First-principles data

| Formula | System | Theory | Remark | Result |
|---|---|---|---|---|
| the reaction 4 IrF6(g) + 11 SiH3CH3(g) → Ir4Si5(s) + 6 SiF4(g) + 11 H2(g) + 11 CH4(g) | - | r2SCAN+rVV10//rev-vdW-DF2 | this method missed its lab check, putting depositions too far uphill | electronic reaction energy ΔE$_{r}$ -66.90 eV; reaction free energy at 200 °C with each gas at 1 bar -72.68 eV; reaction free energy at 300 °C with each gas at 1 bar -73.91 eV; reaction free energy at 400 °C with each gas at 1 bar -75.16 eV |
| lone vanadium atom on a free-standing one-layer 1T-PtSe$_{2}$ membrane with one missing Se atom in the top face | where it lands from above, in a periodic sheet of 47 atoms | r2SCAN+rVV10 | - | top filled electronic level, measured from the vacuum level on the side where the atom sits -5.62 eV; lowest unoccupied level relative to vacuum on the atom side -4.47 eV |
| gas-phase addition of Si$_{2}$H$_{6}$ to MoO$_{2}$Cl$_{2}$ to form Mo(SiH$_{3}$O)$_{2}$Cl$_{2}$ | - | ωB97X-D3(BJ) | - | change in entropy from reactants to products at 298 K and 1 bar -131.6 J/(mol K); zero-point energy correction to the reaction enthalpy 9.0 kJ mol⁻¹ |
| OH-terminated amorphous Al$_{2}$O$_{3}$ (7.2 OH nm⁻²) | reaction MoCl5 → MoCl4* + Cl* at a full inhibitor layer of hexafluoroacetylacetone (enol) (bound by Hhfac + OH* → C5HO2F6* + H2O; 2.7 per nm²), less one molecule per cell,, 1.11 nm² cell | optB88-vdW//r2SCAN+rVV10 | not checked against measurements; one patch of a glass that a learned potential made; the slab has a lower form | saddle-point energy relative to the isolated reactants -0.46 eV; activation energy from the adsorbed state 0.51 eV; change in transition-state energy on inhibition, inhibited minus uninhibited, most favourable site on each surface 1.13 eV |
| adsorbate-free Ru(0001) surface | ordered monolayer of the carboxylic acid C13H10O2 (R-COOH → RCOO* + ½ H2, R = biphenyl-4-yl), 3.17 molecules per nm², 1 per cell | optB88-vdW on rev-vdW-DF2 geometries | not checked against measurements; noisy by about 0.05 eV | work function of the unfunctionalized surface 5.32 eV |
| OH-terminated α-cristobalite SiO$_{2}$(101) with 4.9 single Si-OH groups per nm² | band of the Si-O stretch of OH bonded to Hf and Si (mixed with the motion of the slab's own bonds; one mode per cell) at the reacting site after the step O-H* + HfCl4 → O-HfCl3* + HCl, 1.6 nm² cell | r2SCAN+rVV10 | the product may have lower forms | average interatomic distance in the bonds that stretch 1.675 Å; longitudinal Cartesian force constant between the bonded atoms 18.7 eV/Å² |
| InGaZnO$_{4}$ in a low-density amorphous state at 5.53 g/cm³ | O atom (bonded to 1 In and 3 Zn at 1.92 to 2.12 Å), defect-free, quenched sample 3 | r2SCAN | such values missed their lab check; a learned potential made the glass; the sign means little, as η is near 1 | ¹⁷O quadrupole coupling constant (C_Q) 1.42 MHz; η$_{Q}$ 0.90 |
| gaseous FeCl2⁺ | cation of: iron dichloride | ωB97M-V//ωB97X-D3(BJ) | - | 2S+1 (ground state) 6 |
| gas-phase reaction Y(OMe)3 → YH(OMe)2 + HCHO | - | r2SCAN-D4//PBE0-D3(BJ) | not checked against measurements; the saddle lies below the separated products | Δ‡H at 298 K (one step) 185.3 kJ mol⁻¹ |
| gaseous Al(CH3)ClF | 10 Pa in 100 Pa of N2 | unimolecular rate theory on ωB97M(2)//PBE0-D3(BJ) | the same calculation in ωB97M-V missed its lab check on main-group rates | upper bound on the total one-step unimolecular decomposition rate constant, as log10(k/s⁻¹), at 100 °C -31.9; upper bound on the total one-step unimolecular decomposition rate constant, as log10(k/s⁻¹), at 200 °C -21.5; upper bound on the total one-step unimolecular decomposition rate constant, as log10(k/s⁻¹), at 300 °C -14.8; upper bound on the total one-step unimolecular decomposition rate constant, as log10(k/s⁻¹), at 400 °C -10.3; temperature for an upper-limit total one-step unimolecular decomposition rate of 0.01 s⁻¹ 750 °C |
| ZrO$_{2}$ (polar orthorhombic Pca2₁) doped with Gd on 6.25% of the cation sublattice and charge-balanced by vacancies on 1.56% of O sites | (001) film at -1% biaxial strain, one quasi-random Zr30Gd2O63 cell, uniform polarization reversal with oxygen crossing the cation planes, through Pbcm | r2SCAN | not checked against measurements | barrier height for polarization switching 154.8 meV per formula unit; energy offset of the reversed-polarization state from the starting state, without dopant migration 16.5 meV per formula unit; spontaneous polarization P$_{s}$ (half the switched charge along c) 68.4 μC/cm2 |
| the Σ3 (111)[1-10] symmetric tilt grain boundary in bcc Mo | pulled along its normal at 0 K with the lateral lattice held, 30-site bicrystal 4.5 Å across at its narrowest with boundaries 14 Å apart, 520 eV cutoff, strain counted from the clean bicrystal's length | r2SCAN | not fully relaxed | largest inscribed sphere radius at 24% strain, with atoms treated as points 3.1 Å; largest lateral slip between neighbouring atoms (at 24% strain) 0.3 Å |
| the reaction CH3C(C)CH* → CH3CC* + CH* on Al/Ni-terminated NiAl(110) | - | r2SCAN+rVV10//rev-vdW-DF2 | the same calculation in rev-vdW-DF2 missed its lab check | forward activation barrier from the adsorbed reactant 1.13 eV |
| reaction CH$_{3}$C(CH$_{3}$)C(CH$_{3}$)CH$_{3}$* → CH$_{3}$C(CH$_{2}$)C(CH$_{3}$)CH$_{3}$* + H* on Ru/Si-terminated CsCl-type RuSi(110) | - | optB88-vdW//rev-vdW-DF2 | the same calculation in rev-vdW-DF2 missed its lab check | forward activation barrier from the adsorbed reactant 0.95 eV; TS energy vs. gas-phase reactant 0.16 eV |
| SiO$_{2}$/Si$_{3}$N$_{4}$ interface | Si atom (bonded to 1 O at 1.64 Å and 3 N at 1.71 to 1.77 Å; 2.4 Å into the amorphous Si3N4 from the interface) in a stack | PBEsol ΔSCF on HSE06 geometries | atoms' shifts narrowly missed their lab check; one small model of the interface; the frozen core made Si's shifts 12% too large in test molecules | Si 2p chemical shift from the average binding energy in the bulk-like region of the amorphous Si$_{3}$N$_{4}$ 0.64 eV; initial-state Si 2p core-level shift with respect to the average line position inside the a-Si$_{3}$N$_{4}$ 0.45 eV; final-state contribution to the Si 2p core-level shift relative to the mean line inside the amorphous Si$_{3}$N$_{4}$ 0.19 eV |
| Si_Mo substitutional defect at the (103) symmetric [010]-tilt grain boundary in C11b MoSi$_{2}$ | one antisite atom per 0.99 nm² | PBEsol | not checked against measurements | segregation energy at the most stable site, relative to a substitutional site in bulk MoSi$_{2}$ (negative = favorable segregation) -1.23 eV |